Compound & Symmetry & Method & Remark & Result \\
\hline
bismuth indium oxide BiInO$_{3}$ & #161 & r2SCAN & signs depend on the cell's orientation & lattice contribution to the linear electro-optic coefficient r$_{13}$ 9.37 pm/V; lattice contribution to the linear electro-optic coefficient r$_{51}$ 9.26 pm/V; lattice contribution to the linear electro-optic coefficient r$_{33}$ 8.86 pm/V; lattice contribution to the linear electro-optic coefficient r$_{22}$ 5.15 pm/V \\
c-Zr$_{3}$N$_{4}$ & #220 & r2SCAN & signs depend on the cell's orientation & lattice contribution to the linear electro-optic coefficient r$_{41}$ 1.34 pm/V \\